DFT results

r²SCAN+U predicts that K2NiF4-type CoSr2O4 has a L* value of 66, an a* coordinate in CIELAB color space of -13, a CIE 1976 b* coordinate of 13 and a CIELAB chroma C* of 19.

r²SCAN+rVV10 gives C9H21Bi (Pc) an effective mass of electrons at an angle of 12° to the crystallographic a axis of 0.61 mₑ and a me* at 12° from the ab-plane normal of 2.9 mₑ.

r²SCAN+SOC predicts that Li2NaBP2O8 (P-1) has a VB spin splitting of 0.00 meV, a spin-splitting coefficient αVB of 0.00 eV Å, a conduction-band spin splitting of 0.00 meV and a linear spin-splitting coefficient of the conduction band of 0.00 eV Å.

r2SCAN predicts that K4CdO3 (Cc) has a formation energy from the elements of -1.23 eV atom⁻¹.